formula & case & theory & remark & isotropic ⁸⁷Sr hyperfine coupling a [MHz] & axial ⁸⁷Sr hyperfine coupling b (A∥ = a + 2b) [MHz] \\
\hline
m-HfO$_2$ & strontium–fluorine defect pair (Sr$_{Hf}$–F$_{O}$), charge 0, spin 1/2, on the O site with 3 Hf at a mean 2.08 Å, about C1 symmetry, nucleus: Sr with 1 F at 2.30 Å and 6 O at 2.31 to 2.47 Å, part of the defect, 2.37 Å from the atom with the most spin & PBEsol on HSE06 geometries & this charge is never the stable one; the isotropic part lacks core polarization & -14.4 & -6.03 \\